r²SCAN run on YRhC₂ [Amm2] finished: lattice constant a = 3.519 Å, lattice constant b = 4.666 Å, lattice constant c = 6.496 Å, density = 6.719 g/cm³, mean distance to the nearest neighbour = 1.865 Å
HISS run on Ti₃Zn₂Ga [P4/mmm], -1.5% biaxial strain in the (001) plane finished: lowest optical phonon at the zone centre (negative if imaginary) = 104.8 cm⁻¹
r²SCAN run on ordered GeS₀.₅Se₀.₅ [I4₁/amd], at 2 GPa (remark: without LO-TO splitting) finished: top optical phonon = 197 cm-1
LDA run on MgSnZn2Te4 [C2/m] (remark: doubtful: it includes the strain energy of another functional's geometry) finished: energy of formation = -0.32 eV/atom